First-principles data

* amorphous-phase Ga2O3, O atom (neighbours Ga at 1.88 Å (which has 4 O), Ga at 1.91 Å (3 O), Ga at 1.95 Å (4 O); 2.7 Å from the defect) at an O vacancy holding one H (charge 0; as H on metal; the missing O was bonded to 3 Ga; nearest metals Ga at 1.9 Å, Ga at 2.1 Å, Ga at 2.1 Å, Ga at 3.1 Å and Ga at 3.6 Å): HSE06 on r2SCAN geometries (remark: not checked against measurements; a learned potential made the glass; this form is never the stable one in HSE06) isotropic ¹⁷O hyperfine coupling -138 MHz, principal ¹⁷O hyperfine value (smallest in size) -129 MHz, principal ¹⁷O hyperfine value (middle in size) -130 MHz, principal ¹⁷O hyperfine value (largest in size) -155 MHz
* amorphous gallium-zinc oxide (2:1 Ga:Zn), O atom (neighbours Ga at 1.84 Å (which has 4 O), Ga at 1.91 Å (3 O), Zn at 1.98 Å (4 O); 2.77 Å from the defect) at an O vacancy holding one H (charge 0; as H on metal; the missing O was bonded to 2 Ga and 1 Zn; nearest metals Ga at 1.8 Å, Ga at 1.8 Å, Zn at 2.2 Å, Ga at 3.0 Å and Zn at 3.1 Å): r2SCAN (remark: not checked against measurements; a learned potential made the glass; this form is never the stable one in HSE06) isotropic ¹⁷O hyperfine coupling -75.6 MHz, principal ¹⁷O hyperfine value (smallest in size) -65.1 MHz, principal ¹⁷O hyperfine value (middle in size) -65.3 MHz, principal ¹⁷O hyperfine value (largest in size) -96.4 MHz
* amorphous InGaZnO4 (cooled at 3 K/ps), O atom (neighbours Zn at 1.91 Å (which has 3 O), Zn at 2.06 Å (4 O), In at 2.11 Å (6 O), In at 2.17 Å (6 O); 3.09 Å from the defect) at an O vacancy with one H 2.8 Å away (charge 0; as H on metal; the missing O was bonded to 1 Ga and 3 Zn; the metals nearest to the vacant site are Zn at 1.9 Å, In at 2.2 Å, Zn at 2.6 Å, Zn at 2.7 Å and Zn at 3.1 Å): LAK on r2SCAN geometries (remark: not checked against measurements; a learned potential made the glass; it may ionize in a larger cell; this form is never the stable one in HSE06) isotropic ¹⁷O hyperfine coupling -50.4 MHz, principal ¹⁷O hyperfine value (smallest in size) -43.1 MHz, principal ¹⁷O hyperfine value (middle in size) -43.2 MHz, principal ¹⁷O hyperfine value (largest in size) -64.8 MHz